First-principles data

Within DFT-PBEsol, orthorhombic CoNi5Si6Zr [Cmm2] is found to have a mean interatomic distance between nickel and its 10 nearest neighbouring atoms of 2.428 Å.